Compound  Symmetry  System  Functional  Remark  Principal ¹⁷O hyperfine value (smallest in size) [MHz]  Principal ¹⁷O hyperfine value (middle in size) [MHz]  Principal ¹⁷O hyperfine value (largest in size) [MHz]  Core-polarization part of the isotropic ¹⁷O hyperfine coupling [MHz]
rocksalt MgO  -  Li_Mg, charge 0, spin 1/2, about C4v symmetry, nucleus: O with 6 Mg at 2.08 to 2.14 Å, 2.94 Å from the atom with the most spin, mean of 4 alike  hybrid DFT (HSE06)  HSE06, which gave the structure, may spread the hole too far  3.89  3.92  -14.3  4.96
ordered Hf0.5Zr0.5O2  Pc  Y_Zr–Ti_Hf center, polar orthorhombic phase, Hf and Zr in alternate (001) planes, charge 0, spin 1/2, about C1 symmetry, nucleus: O with 2 Hf at 2.07 to 2.12 Å, 1 Zr at 2.21 Å and 1 Y at 3.02 Å, 2.78 Å from the atom with the most spin  hybrid DFT (HSE06)  a lower, rearranged state exists  -0.13  -0.29  -13.8  3.73
anatase (TiO2)  -  vanadium-on-titanium substitution, charge +2, spin 1/2, about C1 symmetry, nucleus: O with 1 V at 1.91 Å and 2 Ti at 1.99 to 2.01 Å, 2.64 Å from the atom with the most spin  hybrid DFT (HSE06)  a lower, rearranged state exists  -2.52  -2.79  -22.6  5.50
β-Ga2O3  C2/m  Al on Ga's site next to Zn on Ga's site, charge +1, spin 1, on the Ga site with 4 O at a mean 1.84 Å and the Ga site with 6 O at a mean 2.00 Å, about C1 symmetry, nucleus: O with 3 Ga at 1.87 to 2.03 Å, 3.91 Å from the atom with the most spin  hybrid DFT (HSE06)  -  -7.51  -7.60  -70.8  18.0
alpha-Al2O3  R-3c  C on Al's site next to La on Al's site, charge -2, spin 1/2, about C1 symmetry, nucleus: O with 4 Al at 1.84 to 1.99 Å, 2.37 Å from the atom with the most spin  hybrid DFT (HSE06)  -  -18.2  -18.4  -36.6  4.43
hexagonal La2O3  P-3m1  interstitial O next to interstitial O, charge -1, spin 1/2, about C1 symmetry, nucleus: O with 1 O at 1.44 Å and 4 La at 2.47 to 3.11 Å, part of the defect, 5.64 Å from the atom with the most spin  hybrid DFT (HSE06)  this charge is never the stable one  -0.12  0.16  0.26  0.00
HfO2  Pca2_1  Zr_Hf–C_O center, charge +1, spin 1/2, on the O site with 4 Hf at a mean 2.18 Å, about C1 symmetry, nucleus: O with 3 Hf at 2.04 to 2.15 Å, 2.72 Å from the atom with the most spin  hybrid DFT (HSE06)  the electron may be partly the host's own  -4.86  -4.97  -21.2  4.19
wurtzite ZnO  P63mc  Mn on Zn's site, charge 0, spin 5/2, about C3v symmetry, nucleus: O with 3 Zn at 1.96 to 1.97 Å and 1 Mn at 2.04 Å, 2.04 Å from the atom with the most spin  hybrid DFT (HSE06)  -  -6.01  -6.01  -7.86  1.22
monoclinic ZrO2  P21/c  S on O's site, charge +3, spin 1/2, on the O site with 3 Zr at a mean 2.09 Å, about C1 symmetry, nucleus: O with 4 Zr at 2.12 to 2.31 Å, 2.89 Å from the atom with the most spin  hybrid DFT (HSE06)  this charge is never the stable one  -2.11  -2.16  -13.5  2.97
InGaZnO4  P2/m  Li on Zn's site next to Li on Zn's site, Ga and Zn ordered in rows, charge -1, spin 1/2, about Cs symmetry, nucleus: O with 2 Ga at 1.86 to 2.12 Å and 2 Zn at 2.03 Å, 2.67 Å from the atom with the most spin  hybrid DFT (HSE06)  -  2.16  2.39  -20.9  6.22
antiferrodistortive SrTiO3  -  Pd_Ti, charge -1, spin 1/2, about C1 symmetry, nucleus: O with 1 Ti at 1.93 Å, 1 Pd at 2.00 Å and 4 Sr at 2.65 to 2.83 Å, 2.0 Å from the atom with the most spin  hybrid DFT (HSE06)  some of the distortion may be the host's own  -16.1  -16.2  -27.5  2.42
cubic Y2O3  Ia-3  N_O–Ge_Y center, charge +1, spin 1/2, on the Y site with 6 O at a mean 2.28 Å, about C1 symmetry, nucleus: O with 4 Y at 2.22 to 2.36 Å, 3.16 Å from the atom with the most spin  hybrid DFT (HSE06)  -  -2.32  -2.36  -11.6  2.44
ZrSiO4  I4_1/amd  Vac_O–Y_Zr center, charge 0, spin 1/2, about Cs symmetry, nucleus: O with 1 Si at 1.61 Å and 2 Zr at 2.15 to 2.30 Å, 1.61 Å from the atom with the most spin, mean of 2 alike  hybrid DFT (HSE06)  this charge is never the stable one  -21.3  -21.9  -50.3  7.33
tetragonal rutile SnO2  -  N_O–In_Sn center, charge +3, spin 1/2, about C1 symmetry, nucleus: O with 1 N at 1.36 Å and 2 Sn at 2.24 Å, 1.36 Å from the atom with the most spin  hybrid DFT (HSE06)  -  6.89  9.16  -41.0  10.9
HfSiO4  I4_1/amd  Vac_O–La_Hf center, charge 0, spin 1/2, about Cs symmetry, nucleus: O with 1 Si at 1.64 Å and 2 Hf at 2.11 to 2.32 Å, 3.29 Å from the atom with the most spin, mean of 2 alike  hybrid DFT (HSE06)  this charge is never the stable one  -2.82  -2.98  -8.36  1.25
alpha-quartz SiO2  P3_221  Cd_Si, charge -1, spin 1/2, about C1 symmetry, nucleus: O with 1 Si at 1.66 Å and 1 Cd at 2.40 Å, with the most spin  hybrid DFT (HSE06)  -  89.0  90.4  -308  111